DFT results

| Crystal | Symmetry | Case | Theory | Remark | Calculated band gap [eV] | measured |
|---|---|---|---|---|---|---|
| Sc2TaNbO8 | Cmmm | (010) surface, 6.9 Å film | DFT (PBE) | - | 3.03 | - |
| Ge1 Sb2 Se1 Te3 | Cm | - | HSE06@PBE | doubtful: the step to a band edge, which was taken from another method's bands, may not hold here | 0.31 | - |
| Zr2PdZn | - | (110) film, about 10 Å thick, with Pt for the outermost Pd | DFT (PBEsol) | - | 0.00 | - |
| zinc-blende SiGe | - | (110)-oriented surface, slab thickness 6.0 Å, H-passivated | DFT (PBEsol) | - | 1.45 | Si0.5Ge0.5 (alloy, amorphous): optical gap 1.45 eV (film, hydrogenated a-Si,Ge:H, about 50 at.% Ge, glow discharge, Tauc plot) |
| wurtzite lithium chloride | - | (11-20)-oriented surface, thickness t = 11.8 Å | HSE06+D3(BJ) | - | 7.17 | bulk LiCl (NaCl structure, Fm-3m): band gap 9.4 eV |
| Al6 Ni1 Ru1 | P-6m2 | (11-20)-oriented surface, thickness t = 10.4 Å | r2SCAN meta-GGA | - | 0.00 | - |
| Nb3 Ru4 Ta1 | Cmmm | (010)-oriented surface, thickness t = 18.0 Å | DFT (PBE) | - | 0.00 | - |
| Bi2 S1 Sb2 Se3 Te2 | Pm | 2D sheet, layer number N = 1 | HSE06+D3(BJ) | - | 1.46 | - |